{"formula": "monoclinic hafnium oxide", "sg": "P2_1/c, #14", "case": "fluorine interstitial neighboring substitutional lutetium on the hafnium site (F_i–Lu_Hf), charge -2, atom: F with 2 Hf at 2.18 to 2.26 Å, 7 O at 2.31 to 2.79 Å and 1 Lu at 2.44 Å, part of the defect", "xc": "HSE06 ΔSCF on r2SCAN geometries", "remark": "such values missed their lab check, which had only other elements", "ΔEB(F 1s) relative to F_O (q = +1) [eV]": -2.40}